Computed values

Formula & Method & Result \\
\hline
CoF2 (110)/TaON (11-1) heterojunction & r2SCAN+rVV10 with HSE06 band edges & valence offset (film less substrate) -0.0415 eV; conduction offset (film less substrate) 1.85 eV \\
cubic TaN (100) on top of Mo2B (101) & r2SCAN+rVV10 & work of separation 4.08 J/m²; shortest distance across 2.05 Å; contact potential -1.30 eV \\